Simulation summary

We ran r2SCAN with HSE06 band edges on the interface between Ti<sub>3</sub>Pt<sub>5</sub> and 3C-SiC(110) (remark: this method failed its lab check) and found that its E<sub>c</sub> − E<sub>F</sub> at the interface is 0.62 eV and its E<sub>F</sub> − E<sub>v</sub> at the interface is 1.60 eV.